Computed values

bare α-Al2O3(1-102), O atom (in C2H3O2; bonded to C, and to Al of the surface; accepting an H bond from O; one of 2 alike) of reacted acetic acid (split into C2H3O2 (on Al) and H (on O)), coverage 0.82 per nm²; r²SCAN ΔSCF on r²SCAN+rVV10 geometries (remark: not checked against measurements; other products may be lower); O 1s BE shift (reference: O attached to C in AcOH vapor) -0.43 eV; O 1s BE shift, initial-state part (reference: O bonded to C in gas-phase AcOH) 0.90 eV; final-state effect on the O 1s core-electron binding energy shift from O bonded to C in gaseous AcOH -1.33 eV
bare wurtzite ZnO(10-10), ordered monolayer of the phosphonic acid C10H6F17O3P (R-PO(OH)2 → RPO3H* + H*, R = 1H,1H,2H,2H-perfluorodecyl, H* on a surface anion), 2.39 molecules per nm², 2 per cell; rev-vdW-DF2 (remark: this kind of calculation missed its lab check; such tilts were far too large); mean polar angle of the tail axes w.r.t. the surface normal 53.5 °